{"formula": "phenol adsorbed on bare Ir(111)", "case": "coverage 0.98 per nm², intact", "xc": "rev-vdW-DF2", "d_min(C_ads-Ir_surf) [Å]": 2.18}